Within r2SCAN+SOC, p-type carriers in Cu2Bi2O2TeS (P4mm) (remark: The undoped crystal's own electrons and holes change the coefficient by 10 μV/K or more up to 10²⁰ per cm³ at 300 K, up to 10²⁰ at 600 K and up to 10²¹ at 900 K, and the second set's often at heavier doping and lower temperature too. Those values hang on the gap, and on giving electrons and holes the same relaxation time. r2SCAN usually makes a gap too narrow. HSE06 gives these bands a gap of 0.27 eV) is found to have a thermopower S with 1e+18 carriers/cm³ at 900 K of 6 μV/K.

Within r2SCAN+rVV10 with HSE06 band edges, R-3c Al6Ge5(11-20) on R-3m Th3N4(0001) is found to have a valence band discontinuity ΔEv (positive if higher in Al6Ge5) of 1.00 eV and a conduction band discontinuity ΔEc (positive if higher in Al6Ge5) of -0.44 eV.

Mn2NbZr (P4/mmm) was studied in r2SCAN+SOC, where its MCA constant equals -0.29 MJ/m³ and its magnetocrystalline anisotropy energy equals -0.064 meV per magnetic atom.

Within r2SCAN+rVV10 shifted to the HSE06 gap, Np3LaK4S8 (R-3m) is found to have a refractive index for 589 nm light polarised normal to the c axis of 3.00 and a RI at 589 nm (along c) of 2.19.

Within r2SCAN+rVV10, HgSr2O2At2 (C2/m) is found to have a main component Vzz of the EFG tensor at Hg of -62.2 ×10²¹ V/m² and a Hg quadrupolar asymmetry parameter ηQ of 0.15.

Ta2NbRuPt2 (Pmma) was studied in DFT (r2SCAN), where its main component Vzz of the EFG tensor at Pt equals 11.3 ×10²¹ V/m² and its Pt quadrupolar asymmetry parameter ηQ equals 0.54.

Within r2SCAN+rVV10, GaAgTe2 (R3m) is found to have an rms atomic displacement of silver per Cartesian direction at 0 K of 0.056 angstrom, an rms atomic displacement of gallium per Cartesian direction at 0 K of 0.050 angstrom and an rms atomic displacement of tellurium per Cartesian direction at 0 K of 0.045 angstrom.

Within r2SCAN+SOC, Co3VSc2 (P63/mmc) is found to have a MCA constant of 0.0068 MJ/m³ and a magnetocrystalline anisotropy energy of 0.0012 meV per magnetic atom.